First-principles data

| Compound | Symmetry | Case | Method | Remark | Result |
|---|---|---|---|---|---|
| orthorhombic strontium metaborate | No. 60 | point defect Ge_{B} | HSE06 | further charges may be stable | transition level (+/-) above E_v 3.30 eV; transition level (+/-) below E_c 3.53 eV |
| orthorhombic Mg2CdTeSe2(100) surface | No. 36 | top layer MgSe, then MgSe, from the bulk band edges | HSE06 | - | CBM depth below vacuum 3.70 eV |
| wurtzite beryllium telluride | - | point defect H_{i} | r2SCAN with HSE06 band edges | - | transition level (+/-) above E_v 0.67 eV; transition level (+/-) below E_c 2.25 eV |
| YScSe3 | C2/m | interstitial H | r2SCAN+rVV10 with HSE06 band edges | - | transition level (+/-) above E_v 1.20 eV; transition level (+/-) below E_c 0.24 eV |
| Ca2BiF | P21/c | Ca vacancy, site 4e at 0.04 0.24 0.38 | r2SCAN+rVV10 with HSE06 band edges | further charges may be stable | full width at half maximum of the emission band at 300 K for electron capture at charge -1 0.38 eV |
| rhombohedral ScGa(BO3)2(10-14) surface | No. 148 | top layer O, then O and ScGaB2O2, from the bulk band edges | HSE06 | - | ionization potential (IP) 8.75 eV |
| orthorhombic cobalt orthoborate | No. 58 | point defect V_{O}[0], 8h position, fractional coordinates 0.2, 0.71, 0.36, under oxygen-rich conditions | r2SCAN+U | - | change in total magnetic moment 0.0 μB |
| monoclinic Sr3W2O9 | No. 15 | point defect Cl_{O}, Wyckoff position 8f (0.16, 0.01, 0.41), at the chemical potential limit most favorable to the defect | r2SCAN with HSE06 band edges | further charges may be stable | E_form at the VBM (q = +1) -1.09 eV; E_form at the VBM (q = 0) 2.38 eV |
| YSbS3 | P21/m | S vacancy, site 2e at 0.46 0.25 0.33 | r2SCAN+rVV10 with HSE06 band edges | further charges may be stable | transition level (2+/0) above E_v 0.74 eV; transition level (2+/0) below E_c 0.64 eV; transition level (0/2-) above E_v 1.19 eV; transition level (0/2-) below E_c 0.20 eV |
| trigonal RhSF | No. 156 | point defect O_{F} | HSE06 | - | acceptor level (0/-) above E_v 0.76 eV; acceptor level (0/-) below E_c 1.29 eV |
| chalcopyrite magnesium germanium phosphide(110) surface | - | top layer P, then MgGe, from the bulk band edges | r2SCAN | - | CBM depth below vacuum 3.79 eV |
| hexagonal AgCuAl2O4(10-10) surface | No. 187 | top layer CuO2, then 2 Al, from the bulk band edges | r2SCAN | - | ionization potential (IP) 5.07 eV |
| tetragonal BaIr2B2(001) surface | No. 139 | top layer half a plane of Ba, then B | r2SCAN | - | out-of-plane displacement of outer barium atoms (positive away from the slab centre) -0.27 angstrom |
| baddeleyite (zirconium oxide) | - | point defect Ti_{Zr} | PBE0 | the host may rearrange around Ti_Zr(+2) | double donor level (2+/+) above E_v 0.61 eV |
| monoclinic VS3(001) surface | No. 11 | top layer 2 S, then V | r2SCAN+rVV10 | - | out-of-plane displacement of outer sulfur atoms (positive away from the slab centre) 0.00 angstrom |
| trigonal barium metatantalate | No. 162 | point defect V_{Ta} | r2SCAN with HSE06 band edges | - | transition level (4-/5-) above E_v 3.69 eV; transition level (4-/5-) below E_c 2.24 eV |